Relaxed structures from a DFT study of CoCl2 adsorbed on Si-terminated CoSi2(111) precovered with 10.8 H per nm²

They can include metastable forms and reference structures, such as a clean host or a free molecule. Learned potentials proposed many of the starting structures, and made any amorphous part.

A slab (Cl2Co37H12Si72), relaxed in rev-vdW-DF2 with the first 54 atoms held:
123
Lattice="11.3475 0 0 -5.6737 9.8272 0 0 0 25" pbc="T T F"
Si 0 2.184 6
Si 3.783 2.184 6
Si 7.565 2.184 6
Si -1.891 5.46 6
Si 1.891 5.46 6
Si 5.674 5.46 6
Si -3.782 8.735 6
Si 0 8.735 6
Si 3.783 8.735 6
Co 1.891 1.092 6.772
Co 5.674 1.092 6.772
Co 9.456 1.092 6.772
Co 0 4.368 6.772
Co 3.783 4.368 6.772
Co 7.565 4.368 6.772
Co -1.891 7.643 6.772
Co 1.891 7.643 6.772
Co 5.674 7.643 6.772
Si 0 0 7.544
Si 3.783 0 7.544
Si 7.565 0 7.544
Si -1.891 3.276 7.544
Si 1.891 3.276 7.544
Si 5.674 3.276 7.544
Si -3.783 6.552 7.544
Si 0 6.552 7.544
Si 3.783 6.552 7.544
Si 1.891 1.092 9.088
Si 5.674 1.092 9.088
Si 9.456 1.092 9.088
Si 0 4.368 9.088
Si 3.783 4.368 9.088
Si 7.565 4.368 9.088
Si -1.891 7.643 9.088
Si 1.891 7.643 9.088
Si 5.674 7.643 9.088
Co 0 0 9.861
Co 3.783 0 9.861
Co 7.565 0 9.861
Co -1.891 3.276 9.861
Co 1.891 3.276 9.861
Co 5.674 3.276 9.861
Co -3.783 6.552 9.861
Co 0 6.552 9.861
Co 3.783 6.552 9.861
Si 0 2.184 10.633
Si 3.783 2.184 10.633
Si 7.565 2.184 10.633
Si -1.891 5.46 10.633
Si 1.891 5.46 10.633
Si 5.674 5.46 10.633
Si -3.782 8.735 10.633
Si 0 8.735 10.633
Si 3.783 8.735 10.633
Si 3.787 0.001 12.177
Si 11.344 0.003 12.172
Si -1.881 3.277 12.182
Si 1.891 3.275 12.183
Si 5.674 3.277 12.182
Si 0.011 6.542 12.184
Si 7.568 6.541 12.174
Si 3.786 6.553 12.166
Si 1.898 9.822 12.183
Co 7.57 2.181 12.943
Co -3.796 8.725 12.928
Co 0.001 2.177 12.962
Co 3.787 2.194 12.963
Co -1.889 5.46 12.957
Co 1.902 5.452 12.953
Co 5.68 5.457 12.956
Co 0.016 8.728 12.955
Co 3.787 8.745 12.955
Si 1.893 1.093 13.698
Si 5.667 1.083 13.721
Si 9.462 1.099 13.739
Si 0.002 4.367 13.713
Si 3.781 4.372 13.741
Si 7.575 4.368 13.723
Si -1.888 7.646 13.691
Si 1.898 7.635 13.719
Si 5.664 7.64 13.714
Si 7.544 2.174 15.178
Si 1.859 5.427 15.24
Si 5.681 5.447 15.221
Si -3.812 8.731 15.168
Si 0.032 8.681 15.249
Si 3.773 8.763 15.221
Si 0.024 2.206 15.267
Si 3.748 2.244 15.254
Si -1.863 5.487 15.261
Co 1.881 1.061 16.035
Co -1.927 7.669 16.029
Co 5.666 1.085 16.06
Co 9.391 1.125 16.125
Co 7.566 4.331 16.082
Co -0.008 4.371 16.062
Co 3.782 4.403 16.123
Co 1.927 7.615 16.065
Co 5.673 7.657 16.127
Si 11.329 0.023 16.59
Si -3.78 6.552 16.58
Si 3.781 6.555 16.601
Si -1.917 9.821 16.557
Si 5.613 3.281 16.735
Si -1.839 3.322 16.777
Si 1.866 3.256 16.842
Si -0.025 6.559 16.825
Si 1.85 9.756 16.752
H 2.474 0.7 17.475
H 4.927 0.699 17.477
H 10.141 0.714 17.531
Co 7.468 2.222 17.522
H 0.166 4.542 17.537
H 7.551 5.195 17.506
H 2.497 7.257 17.514
H 5.014 7.281 17.54
H -1.949 8.354 17.473
H 3.746 5.098 17.552
H 6.19 2.959 18.272
H 1.92 3.183 18.343
H -0.044 6.685 18.323
Cl 7.377 0.245 18.938
Cl 9.133 3.256 18.956

A slab (Cl2Co37H12Si72), relaxed in rev-vdW-DF2 with the first 54 atoms held:
123
Lattice="11.3475 0 0 -5.6737 9.8272 0 0 0 25" pbc="T T F"
Si 0 2.184 6
Si 3.783 2.184 6
Si 7.565 2.184 6
Si -1.891 5.46 6
Si 1.891 5.46 6
Si 5.674 5.46 6
Si -3.782 8.735 6
Si 0 8.735 6
Si 3.783 8.735 6
Co 1.891 1.092 6.772
Co 5.674 1.092 6.772
Co 9.456 1.092 6.772
Co 0 4.368 6.772
Co 3.783 4.368 6.772
Co 7.565 4.368 6.772
Co -1.891 7.643 6.772
Co 1.891 7.643 6.772
Co 5.674 7.643 6.772
Si 0 0 7.544
Si 3.783 0 7.544
Si 7.565 0 7.544
Si -1.891 3.276 7.544
Si 1.891 3.276 7.544
Si 5.674 3.276 7.544
Si -3.783 6.552 7.544
Si 0 6.552 7.544
Si 3.783 6.552 7.544
Si 1.891 1.092 9.088
Si 5.674 1.092 9.088
Si 9.456 1.092 9.088
Si 0 4.368 9.088
Si 3.783 4.368 9.088
Si 7.565 4.368 9.088
Si -1.891 7.643 9.088
Si 1.891 7.643 9.088
Si 5.674 7.643 9.088
Co 0 0 9.861
Co 3.783 0 9.861
Co 7.565 0 9.861
Co -1.891 3.276 9.861
Co 1.891 3.276 9.861
Co 5.674 3.276 9.861
Co -3.783 6.552 9.861
Co 0 6.552 9.861
Co 3.783 6.552 9.861
Si 0 2.184 10.633
Si 3.783 2.184 10.633
Si 7.565 2.184 10.633
Si -1.891 5.46 10.633
Si 1.891 5.46 10.633
Si 5.674 5.46 10.633
Si -3.782 8.735 10.633
Si 0 8.735 10.633
Si 3.783 8.735 10.633
Si -0.002 0.004 12.169
Si 3.792 0.002 12.175
Si -1.881 3.278 12.184
Si 1.892 3.276 12.183
Si 5.672 3.278 12.183
Si 0.012 6.543 12.183
Si 7.568 6.543 12.175
Si 3.786 6.553 12.169
Si 1.895 9.822 12.182
Co 7.569 2.181 12.94
Co -3.787 8.729 12.921
Co 0.002 2.183 12.964
Co 3.787 2.194 12.962
Co -1.889 5.462 12.958
Co 1.905 5.453 12.953
Co 5.681 5.459 12.962
Co 0.016 8.727 12.96
Co 3.785 8.745 12.951
Si 1.893 1.093 13.698
Si 5.666 1.084 13.723
Si 9.464 1.099 13.735
Si 0.003 4.373 13.714
Si 3.782 4.372 13.743
Si 7.577 4.37 13.722
Si -1.888 7.647 13.698
Si 1.899 7.634 13.723
Si 5.668 7.647 13.707
Si 7.546 2.165 15.173
Si 1.878 5.431 15.244
Si 5.678 5.454 15.234
Si -3.806 8.736 15.158
Si 3.766 8.759 15.215
Si 0.022 2.23 15.264
Si 3.742 2.236 15.252
Si -1.869 5.489 15.261
Si 0.026 8.676 15.254
Co 1.869 1.056 16.041
Co -1.939 7.664 16.047
Co 5.663 1.08 16.061
Co 9.395 1.112 16.116
Co 7.566 4.319 16.078
Co -0.005 4.391 16.062
Co 3.777 4.383 16.127
Co 1.917 7.609 16.075
Co 5.66 7.649 16.106
Si 11.325 0.024 16.577
Si 3.795 6.547 16.607
Si 7.55 6.533 16.582
Si -1.924 9.823 16.558
Si 5.612 3.277 16.736
Si -1.832 3.316 16.764
Si 1.857 3.251 16.842
Si 1.848 9.75 16.753
Si -0.03 6.566 16.852
H 2.447 0.702 17.479
H 4.921 0.7 17.479
H 10.132 0.697 17.522
Co 7.47 2.215 17.514
H 0.139 4.671 17.529
H 7.539 5.168 17.503
H 2.494 7.23 17.52
H -1.951 8.362 17.484
H 5.644 8.391 17.521
H 3.731 5.08 17.557
H 6.195 2.949 18.27
H 1.88 3.185 18.344
H -0.056 6.725 18.348
Cl 7.383 0.244 18.938
Cl 9.145 3.247 18.943

A slab (Cl2Co37H12Si72), relaxed in rev-vdW-DF2 with the first 54 atoms held:
123
Lattice="11.3475 0 0 -5.6737 9.8272 0 0 0 25" pbc="T T F"
Si 0 2.184 6
Si 3.783 2.184 6
Si 7.565 2.184 6
Si -1.891 5.46 6
Si 1.891 5.46 6
Si 5.674 5.46 6
Si -3.782 8.735 6
Si 0 8.735 6
Si 3.783 8.735 6
Co 1.891 1.092 6.772
Co 5.674 1.092 6.772
Co 9.456 1.092 6.772
Co 0 4.368 6.772
Co 3.783 4.368 6.772
Co 7.565 4.368 6.772
Co -1.891 7.643 6.772
Co 1.891 7.643 6.772
Co 5.674 7.643 6.772
Si 0 0 7.544
Si 3.783 0 7.544
Si 7.565 0 7.544
Si -1.891 3.276 7.544
Si 1.891 3.276 7.544
Si 5.674 3.276 7.544
Si -3.783 6.552 7.544
Si 0 6.552 7.544
Si 3.783 6.552 7.544
Si 1.891 1.092 9.088
Si 5.674 1.092 9.088
Si 9.456 1.092 9.088
Si 0 4.368 9.088
Si 3.783 4.368 9.088
Si 7.565 4.368 9.088
Si -1.891 7.643 9.088
Si 1.891 7.643 9.088
Si 5.674 7.643 9.088
Co 0 0 9.861
Co 3.783 0 9.861
Co 7.565 0 9.861
Co -1.891 3.276 9.861
Co 1.891 3.276 9.861
Co 5.674 3.276 9.861
Co -3.783 6.552 9.861
Co 0 6.552 9.861
Co 3.783 6.552 9.861
Si 0 2.184 10.633
Si 3.783 2.184 10.633
Si 7.565 2.184 10.633
Si -1.891 5.46 10.633
Si 1.891 5.46 10.633
Si 5.674 5.46 10.633
Si -3.782 8.735 10.633
Si 0 8.735 10.633
Si 3.783 8.735 10.633
Si 3.787 0 12.182
Si 11.341 0.003 12.168
Si -1.885 3.279 12.179
Si 1.891 3.274 12.184
Si 5.672 3.274 12.184
Si 0.012 6.541 12.183
Si 7.57 6.541 12.175
Si 3.786 6.552 12.168
Si 1.895 9.822 12.182
Co 7.569 2.179 12.945
Co -3.796 8.726 12.928
Co -0.005 2.181 12.952
Co 3.784 2.19 12.974
Co -1.888 5.461 12.961
Co 1.904 5.452 12.953
Co 5.683 5.454 12.951
Co 0.014 8.73 12.957
Co 3.783 8.743 12.952
Si 1.884 1.093 13.695
Si 5.668 1.081 13.726
Si 9.463 1.098 13.737
Si 0.003 4.367 13.715
Si 3.784 4.371 13.74
Si 7.576 4.368 13.724
Si -1.889 7.647 13.693
Si 1.895 7.634 13.72
Si 5.663 7.638 13.709
Si 0.003 2.214 15.247
Si 7.561 2.173 15.181
Si 1.867 5.425 15.238
Si 5.687 5.444 15.217
Si -3.821 8.731 15.169
Si 3.759 8.754 15.211
Si 3.732 2.242 15.275
Si -1.859 5.489 15.263
Si 0.023 8.689 15.256
Co 1.869 1.065 16.031
Co -1.93 7.668 16.033
Co 5.685 1.089 16.063
Co 9.412 1.115 16.126
Co 7.577 4.329 16.084
Co 0.002 4.371 16.068
Co 3.795 4.406 16.119
Co 1.918 7.612 16.068
Co 5.665 7.652 16.112
Si 3.757 0.011 16.543
Si 11.341 0.002 16.59
Si -3.783 6.552 16.576
Si 3.78 6.556 16.598
Si 5.623 3.281 16.732
Si -1.828 3.316 16.782
Si 1.894 3.256 16.836
Si -0.026 6.561 16.837
Si 1.861 9.754 16.757
H 1.316 0.73 17.488
H 4.929 0.695 17.478
H 10.165 0.706 17.53
Co 7.479 2.22 17.524
H 0.137 4.613 17.541
H 3.751 5.1 17.549
H 7.549 5.197 17.506
H 2.491 7.25 17.515
H 5.019 7.297 17.533
H -1.956 8.38 17.472
H 6.201 2.961 18.27
H 1.952 3.192 18.337
H -0.056 6.705 18.334
Cl 7.384 0.244 18.942
Cl 9.146 3.249 18.962

A slab (Cl2Co37H12Si72), relaxed in rev-vdW-DF2 with the first 54 atoms held:
123
Lattice="11.3475 0 0 -5.6737 9.8272 0 0 0 25" pbc="T T F"
Si 0 2.184 6
Si 3.783 2.184 6
Si 7.565 2.184 6
Si -1.891 5.46 6
Si 1.891 5.46 6
Si 5.674 5.46 6
Si -3.782 8.735 6
Si 0 8.735 6
Si 3.783 8.735 6
Co 1.891 1.092 6.772
Co 5.674 1.092 6.772
Co 9.456 1.092 6.772
Co 0 4.368 6.772
Co 3.783 4.368 6.772
Co 7.565 4.368 6.772
Co -1.891 7.643 6.772
Co 1.891 7.643 6.772
Co 5.674 7.643 6.772
Si 0 0 7.544
Si 3.783 0 7.544
Si 7.565 0 7.544
Si -1.891 3.276 7.544
Si 1.891 3.276 7.544
Si 5.674 3.276 7.544
Si -3.783 6.552 7.544
Si 0 6.552 7.544
Si 3.783 6.552 7.544
Si 1.891 1.092 9.088
Si 5.674 1.092 9.088
Si 9.456 1.092 9.088
Si 0 4.368 9.088
Si 3.783 4.368 9.088
Si 7.565 4.368 9.088
Si -1.891 7.643 9.088
Si 1.891 7.643 9.088
Si 5.674 7.643 9.088
Co 0 0 9.861
Co 3.783 0 9.861
Co 7.565 0 9.861
Co -1.891 3.276 9.861
Co 1.891 3.276 9.861
Co 5.674 3.276 9.861
Co -3.783 6.552 9.861
Co 0 6.552 9.861
Co 3.783 6.552 9.861
Si 0 2.184 10.633
Si 3.783 2.184 10.633
Si 7.565 2.184 10.633
Si -1.891 5.46 10.633
Si 1.891 5.46 10.633
Si 5.674 5.46 10.633
Si -3.782 8.735 10.633
Si 0 8.735 10.633
Si 3.783 8.735 10.633
Si -0.002 0.006 12.169
Si 3.791 0 12.18
Si -1.881 3.274 12.182
Si 1.892 3.276 12.182
Si 5.672 3.277 12.183
Si 0.011 6.543 12.183
Si 7.565 6.541 12.169
Si 3.785 6.554 12.17
Si 1.891 9.821 12.185
Co 7.569 2.18 12.941
Co -1.89 5.455 12.945
Co -3.788 8.729 12.92
Co 3.784 8.747 12.948
Co 0.004 2.184 12.968
Co 3.788 2.191 12.962
Co 1.906 5.455 12.953
Co 5.676 5.457 12.961
Co 0.011 8.724 12.972
Si 1.895 1.092 13.699
Si 5.666 1.083 13.726
Si 9.463 1.098 13.737
Si 0.004 4.375 13.716
Si 3.779 4.368 13.744
Si 7.576 4.37 13.721
Si -1.893 7.639 13.695
Si 1.899 7.635 13.724
Si 5.665 7.647 13.703
Si 7.554 2.181 15.175
Si 1.88 5.436 15.244
Si 5.665 5.447 15.226
Si -1.875 5.466 15.235
Si -3.808 8.728 15.156
Si 3.767 8.765 15.213
Si 0.026 2.237 15.269
Si 3.746 2.223 15.259
Si 0.015 8.662 15.277
Co 1.87 1.051 16.042
Co -1.944 7.649 16.043
Co 5.677 1.094 16.063
Co 9.4 1.123 16.118
Co 7.571 4.34 16.079
Co -0.003 4.406 16.07
Co 3.771 4.376 16.129
Co 1.926 7.615 16.073
Co 5.658 7.648 16.1
Si -1.905 9.813 16.548
Si 11.325 0.022 16.574
Si 3.796 6.545 16.605
Si 7.538 6.55 16.58
Si 5.616 3.286 16.739
Si 1.855 3.249 16.849
Si -1.83 3.327 16.768
Si 1.856 9.756 16.752
Si -0.016 6.591 16.853
H 2.47 0.69 17.477
H 4.921 0.711 17.479
H 10.138 0.697 17.523
Co 7.474 2.224 17.516
H 0.135 4.672 17.54
H 7.554 5.189 17.501
H 2.5 7.23 17.518
H -2.529 7.321 17.491
H 5.663 8.374 17.516
H 3.725 5.077 17.556
H 6.198 2.958 18.273
H -0.037 6.762 18.347
H 1.872 3.175 18.351
Cl 7.393 0.247 18.937
Cl 9.14 3.258 18.947

A slab (Co36H12Si72), relaxed in rev-vdW-DF2 with the first 54 atoms held:
120
Lattice="11.3475 0 0 -5.6737 9.8272 0 0 0 25" pbc="T T F"
Si 0 2.184 6
Si 3.783 2.184 6
Si 7.565 2.184 6
Si -1.891 5.46 6
Si 1.891 5.46 6
Si 5.674 5.46 6
Si -3.782 8.735 6
Si 0 8.735 6
Si 3.783 8.735 6
Co 1.891 1.092 6.772
Co 5.674 1.092 6.772
Co 9.456 1.092 6.772
Co 0 4.368 6.772
Co 3.783 4.368 6.772
Co 7.565 4.368 6.772
Co -1.891 7.643 6.772
Co 1.891 7.643 6.772
Co 5.674 7.643 6.772
Si 0 0 7.544
Si 3.783 0 7.544
Si 7.565 0 7.544
Si -1.891 3.276 7.544
Si 1.891 3.276 7.544
Si 5.674 3.276 7.544
Si -3.783 6.552 7.544
Si 0 6.552 7.544
Si 3.783 6.552 7.544
Si 1.891 1.092 9.088
Si 5.674 1.092 9.088
Si 9.456 1.092 9.088
Si 0 4.368 9.088
Si 3.783 4.368 9.088
Si 7.565 4.368 9.088
Si -1.891 7.643 9.088
Si 1.891 7.643 9.088
Si 5.674 7.643 9.088
Co 0 0 9.861
Co 3.783 0 9.861
Co 7.565 0 9.861
Co -1.891 3.276 9.861
Co 1.891 3.276 9.861
Co 5.674 3.276 9.861
Co -3.783 6.552 9.861
Co 0 6.552 9.861
Co 3.783 6.552 9.861
Si 0 2.184 10.633
Si 3.783 2.184 10.633
Si 7.565 2.184 10.633
Si -1.891 5.46 10.633
Si 1.891 5.46 10.633
Si 5.674 5.46 10.633
Si -3.782 8.735 10.633
Si 0 8.735 10.633
Si 3.783 8.735 10.633
Si 3.781 -0.001 12.175
Si 11.342 0 12.172
Si 1.891 3.278 12.182
Si 5.675 3.278 12.187
Si 9.454 3.275 12.178
Si 0.001 6.545 12.174
Si -3.783 6.552 12.169
Si 3.776 6.552 12.167
Si 1.893 9.826 12.187
Co -1.893 5.469 12.944
Co 5.68 5.465 12.945
Co -3.797 8.729 12.935
Co 0.009 8.722 12.947
Co 0 2.173 12.951
Co 3.784 2.191 12.96
Co 7.563 2.183 12.975
Co 1.879 5.459 12.962
Co 3.788 8.739 12.954
Si 1.897 1.097 13.706
Si 5.661 1.084 13.713
Si 9.454 1.099 13.731
Si -0.009 4.364 13.7
Si 3.775 4.377 13.699
Si 7.567 4.374 13.712
Si -1.892 7.649 13.7
Si 1.893 7.634 13.719
Si 5.667 7.638 13.722
Si 0.035 2.188 15.236
Si 5.682 5.447 15.216
Si -1.882 5.51 15.23
Si -3.806 8.738 15.181
Si 0.015 8.679 15.231
Si 3.786 8.757 15.213
Si 7.48 2.2 15.273
Si 3.762 2.269 15.261
Si 1.808 5.437 15.264
Co -0.054 4.352 16.033
Co 3.773 4.438 16.017
Co 1.889 1.076 16.058
Co 5.623 1.054 16.054
Co 9.427 1.108 16.127
Co 7.57 4.382 16.072
Co -1.926 7.669 16.058
Co 1.916 7.655 16.087
Co 5.682 7.664 16.157
Si -0.002 0.026 16.603
Si 7.53 0.013 16.583
Si 9.429 3.282 16.57
Si -3.778 6.553 16.594
Si 3.778 6.559 16.588
Si -1.921 9.822 16.572
Si 1.882 3.296 16.786
Si 5.656 3.263 16.789
Si -0.018 6.548 16.804
H 2.505 0.723 17.5
H 5.005 0.721 17.499
H 10.11 0.813 17.546
H -0.666 4.014 17.492
H 3.764 5.085 17.484
H 7.594 5.076 17.518
H 2.517 7.251 17.521
H -1.923 8.372 17.497
H 5.01 7.259 17.55
H 1.894 3.32 18.291
H 5.629 3.26 18.293
H -0.005 6.527 18.309
